DFT results

Formula	Space group	System	Method	Formation energy [eV]
BaMg4La	F-43m	neutral La vacancy, 24-atom cell, from the pure elements	PBEsol	1.34